Q: What does PBEsol ΔSCF on r2SCAN+rVV10 geometries give for a C atom (bonded to H, 2 C and Hf; one of 5 alike) of intact adsorbed HfCp(NMe2)3 on amorphous HfO₂ surface at a coverage of 6.7 F atoms per nm² (coverage = 0.84/nm2) (remark: not checked against measurements; one small patch, and a learned potential made the glass; the surface is metastable, as it has a lower form)?
A: The core-level C 1s binding-energy shift (relative to C bonded to H, 2 C and Hf in gaseous HfCp(NMe2)3) is 0.75 eV.

Task: estimate the PBEsol ΔSCF on r2SCAN+rVV10 geometries result for a C atom (in C9H22N3, which has no bond to the surface; bonded to 3 H and C; one of 4 alike) of reacted N,N'-diisopropyl-N'',N''-dimethylguanidine (turned into C9H22N3 (with H from the slab, with no bond to the surface)) on (101) face of alpha-cristobalite SiO₂ carrying 4.9 hydroxyls per square nanometre as single silanols (coverage = 0.61/nm2) (remark: not checked against measurements; other products may be lower).
Answer: core-level C 1s binding-energy shift (relative to C bonded to 3 H and C in gaseous Hguan, a mean over 4 such atoms) 0.58 eV

Q: What does HSE06 ΔSCF give for a C atom (bonded to 1 N at 1.47 Å and 3 Si at 1.87 to 1.90 Å; bonded to the added N; 0.7 Å into the 4H-SiC from the interface at the C face (000-1) of 4H-SiC) at a C dangling bond (backed by three Si) with added NH2 (charge 0; 0.6 Å into the amorphous SiO2 from the interface at the C face (000-1) of 4H-SiC) in a stack of 4H-SiC/SiO₂ heterostructure formed on the polar faces (remark: atoms' shifts narrowly missed their lab check; one small model of the interface)?
A: The core-level C 1s binding-energy shift (relative to the same atom without the defect) is 0.68 eV.

Task: estimate the PBEsol ΔSCF on r2SCAN+rVV10 geometries result for a C atom (bonded to O and 2 C, and to O of the surface) of intact adsorbed hexafluoroacetylacetone (enol) on bare (101) surface of anatase TiO₂ (coverage = 0.86/nm2) (remark: not checked against measurements; at best metastable, as a reacted form is lower).
Answer: core-level C 1s binding-energy shift (relative to C bonded to O and 2 C in gaseous Hhfac, 1.31, 1.36 and 1.52 Å from its heavy neighbours) -0.39 eV

Task: estimate the r2SCAN ΔSCF on r2SCAN+rVV10 geometries result for a C atom (bonded to 2 F, and to 2 Ru of the surface) of intact adsorbed CF2 on Ru(0001)-(2×2) with 0.25 ML of O in hcp sites (coverage = 0.99/nm2) (remark: not checked against measurements; at best metastable, as a reacted form is lower).
Answer: core-level C 1s binding-energy shift (relative to C bonded to 2 F in gaseous CF2, after adding the adsorbate-free surface's work function) -6.27 eV, initial-state part of the C 1s shift (relative to C bonded to 2 F in gaseous CF2, after adding the adsorbate-free surface's work function) -0.44 eV and final-state (screening) part of the C 1s shift (relative to C bonded to 2 F in gaseous CF2, after adding the adsorbate-free surface's work function) -5.83 eV